Computed values

Crystal  Case  Functional  Remark  Result
amorphous In-Zn-O with In:Zn = 5:1  O atom (bonded to 3 In; to 4 In without the defect; 2.87 Å from the defect) at interstitial H (charge -1; as H on metal; nearest metals In at 1.9 Å, In at 1.9 Å, In at 3.2 Å, In at 3.2 Å and In at 3.5 Å)  LAK on r2SCAN geometries  such values missed their lab check; a learned potential made the glass; usually not the lowest form at this charge; includes a lasting rearrangement of the glass  nuclear quadrupole coupling constant C_Q of ¹⁷O 2.70 MHz
amorphous In-Zn-O with In:Zn = 1:1  O atom (bonded to 3 In and 1 Zn at 2.07 to 2.30 Å), defect-free, melt-quenched sample 5  r2SCAN with semicore states  such values missed their lab check; a learned potential made the glass  nuclear quadrupole coupling constant C_Q of ¹⁷O 3.51 MHz
amorphous Ga-Zn oxide (Ga:Zn = 1:1)  O atom (bonded to 1 Ga and 2 Zn at 1.86 to 1.94 Å), defect-free, quenched sample 8  LAK on r2SCAN geometries  such values missed their lab check; a learned potential made the glass  nuclear quadrupole coupling constant C_Q of ¹⁷O 3.03 MHz
amorphous In-Ga-O with In:Ga = 1:1  O atom (bonded to 3 Ga; 3.17 Å from the defect) at an O vacancy (charge 0; the missing O was bonded to 3 In and 1 Ga; nearest metals Ga at 1.5 Å, In at 2.0 Å, In at 2.4 Å, In at 2.5 Å and Ga at 3.5 Å)  LAK on r2SCAN geometries  such values missed their lab check; a learned potential made the glass  nuclear quadrupole coupling constant C_Q of ¹⁷O 3.73 MHz
a-InGaZnO (In:Ga:Zn = 3:2:1)  O atom (bonded to 2 In and 1 Ga at 1.83 to 2.22 Å), defect-free, melt-quenched sample 3  r2SCAN with semicore states  such values missed their lab check; a learned potential made the glass  nuclear quadrupole coupling constant C_Q of ¹⁷O 4.11 MHz
amorphous In-Zn-O with In:Zn = 1:3  O atom (bonded to 2 In and 2 Zn; 3.90 Å from the defect) at interstitial H (charge +1; as a hydroxyl; nearest metals Zn at 2.4 Å, Zn at 2.4 Å, Zn at 2.6 Å, Zn at 2.6 Å and In at 2.6 Å)  HSE06 on r2SCAN geometries  such values missed their lab check; a learned potential made the glass  nuclear quadrupole coupling constant C_Q of ¹⁷O 0.42 MHz
amorphous Ga-Zn oxide (Ga:Zn = 1:5)  O atom (bonded to 1 Ga and 2 Zn; 2.81 Å from the defect) at an O vacancy holding two H (charge 0; as two H on metals; the missing O was bonded to 1 Ga and 3 Zn; nearest metals Ga at 1.8 Å, Zn at 2.0 Å, Zn at 2.7 Å, Zn at 2.8 Å and Zn at 3.1 Å)  r2SCAN  such values missed their lab check; a learned potential made the glass  nuclear quadrupole coupling constant C_Q of ¹⁷O 4.94 MHz; asymmetry parameter η of the electric field gradient tensor 0.52
a-InGaZnO (In:Ga:Zn = 3:1:2)  O atom (bonded to 3 In and 1 Zn; to 2 In and 1 Zn without the defect; 2.74 Å from the defect) at interstitial H (charge +1; as a hydroxyl; nearest metals Zn at 2.5 Å, In at 2.5 Å, In at 2.8 Å, In at 2.9 Å and Ga at 2.9 Å)  HSE06 on r2SCAN geometries  such values missed their lab check; a learned potential made the glass; the sign means little, as η is near 1  nuclear quadrupole coupling constant C_Q of ¹⁷O 3.44 MHz
a-InGaZnO (In:Ga:Zn = 2:3:1)  O atom (neighbours Ga at 1.79 Å (which has 4 O), In at 2.11 Å (5 O), In at 2.14 Å (6 O); 3.22 Å from the defect) at an O vacancy with one H 2.5 Å away (charge -1; as H on metal; the missing O was bonded to 2 Ga and 1 Zn; the metals nearest to the vacant site are Ga at 1.4 Å, Zn at 1.6 Å, Ga at 2.9 Å, Ga at 3.4 Å and Zn at 3.4 Å)  HSE06 on r2SCAN geometries  such values missed their lab check; a learned potential made the glass; metals trap two of the electrons, and in HSE06 such forms are almost never as stable as charge +1  nuclear quadrupole coupling constant C_Q of ¹⁷O 4.98 MHz; asymmetry parameter η of the electric field gradient tensor 0.75
amorphous Ga-Zn oxide (Ga:Zn = 5:1)  O atom (bonded to 3 Ga; 3.97 Å from the defect) at interstitial H (charge +1; as a hydroxyl; nearest metals Ga at 2.4 Å, Ga at 2.5 Å, Ga at 2.7 Å, Ga at 3.1 Å and Ga at 3.4 Å)  r2SCAN  such values missed their lab check; a learned potential made the glass; includes a lasting rearrangement of the glass  nuclear quadrupole coupling constant C_Q of ¹⁷O 4.62 MHz; asymmetry parameter η of the electric field gradient tensor 0.40
amorphous In-Ga-O with In:Ga = 1:2  O atom (bonded to 2 In and 1 Ga; 2.91 Å from the defect) at an O vacancy (charge 0; the missing O was bonded to 3 Ga; nearest metals Ga at 1.5 Å, In at 2.2 Å, Ga at 2.8 Å, Ga at 2.9 Å and Ga at 3.4 Å)  LAK on r2SCAN geometries  such values missed their lab check; a learned potential made the glass  nuclear quadrupole coupling constant C_Q of ¹⁷O -3.60 MHz
Ga<sub>2</sub>O<sub>3</sub> (amorphous)  O atom (bonded to 3 Ga; 3.41 Å from the defect) at an O vacancy (charge +2; the missing O was bonded to 3 Ga; nearest metals Ga at 2.4 Å, Ga at 2.5 Å, Ga at 2.7 Å, Ga at 3.1 Å and Ga at 3.7 Å)  r2SCAN  such values missed their lab check; a learned potential made the glass; includes a lasting rearrangement of the glass  nuclear quadrupole coupling constant C_Q of ¹⁷O -4.95 MHz; asymmetry parameter η of the electric field gradient tensor 0.83
amorphous In-Ga oxide (In:Ga = 2:1)  O atom (bonded to 2 In and 1 Ga; 3.67 Å from the defect) at an O vacancy (charge +2; the missing O was bonded to 2 In and 2 Ga; nearest metals In at 2.1 Å, Ga at 2.2 Å, In at 2.2 Å, Ga at 2.5 Å and Ga at 3.7 Å)  LAK on r2SCAN geometries  such values missed their lab check; a learned potential made the glass  nuclear quadrupole coupling constant C_Q of ¹⁷O 4.63 MHz
amorphous Ga-Zn oxide (Ga:Zn = 2:1)  O atom (bonded to 2 Ga and 3 Zn at 1.93 to 2.30 Å), defect-free, quenched sample 8  LAK on r2SCAN geometries  such values missed their lab check; a learned potential made the glass  nuclear quadrupole coupling constant C_Q of ¹⁷O 1.89 MHz
a-InGaZnO (In:Ga:Zn = 1:3:2)  O atom (bonded to 2 Ga and 2 Zn; 3.47 Å from the defect) at an O vacancy holding one H (charge +1; as H on metal; the missing O was bonded to 2 Ga and 2 Zn; nearest metals Zn at 1.7 Å, Ga at 1.9 Å, Ga at 2.3 Å, Zn at 2.4 Å and Ga at 3.4 Å)  LAK on r2SCAN geometries  such values missed their lab check; a learned potential made the glass  nuclear quadrupole coupling constant C_Q of ¹⁷O 2.59 MHz
a-InGaZnO (In:Ga:Zn = 4:2:3)  O atom (bonded to 1 In, 1 Ga and 1 Zn; 3.28 Å from the defect) at an O vacancy holding one H (charge -1; as H on metal; the missing O was bonded to 1 In, 1 Ga and 2 Zn; nearest metals Ga at 1.7 Å, Zn at 1.9 Å, Zn at 1.9 Å, In at 2.6 Å and Ga at 3.2 Å)  LAK on r2SCAN geometries  such values missed their lab check; a learned potential made the glass; metals trap two of the electrons, and in HSE06 such forms are almost never as stable as charge +1  nuclear quadrupole coupling constant C_Q of ¹⁷O 5.75 MHz